First-principles data

* 3C-SiC in F-43m, no. 216, silicon-site vacancy (VSi), lowest-energy structure taken separately for each charge: DD-r2SCAN (remark: the spin is unsure; not checked against measurements) relaxation volume ΔV<sub>rel</sub> of the 0 charge state 3.6 Å3, biaxial strain coefficient of the defect formation energy ((001) plane, tensile positive), lowest value over all orientations, charge state 0 -96 meV/%, biaxial strain coefficient of the defect formation energy ((001) plane, tensile positive), highest value over all orientations, charge state 0 -59 meV/%, minimum ∂E<sub>form</sub>/∂ε over orientations, uniaxial tension along [110] with lateral relaxation, charge state 0 -51 meV/%, strain sensitivity of the defect formation energy under [110] uniaxial tensile stress, signed maximum over orientations (q = 0) -31 meV/%